{"formula": "tetragonal cobalt germanide (CoGe2)", "sg": "I4/mcm", "xc": "SG4", "density of states N(E) averaged over approximately EF ± 0.4 eV [states/eV per atom]": 0.449}
{"formula": "orthorhombic intermetallic Pd6CuAu2Zn3", "sg": "Cmmm", "xc": "r2SCAN", "density of states N(E) averaged over approximately EF ± 0.4 eV [states/eV per atom]": 0.255}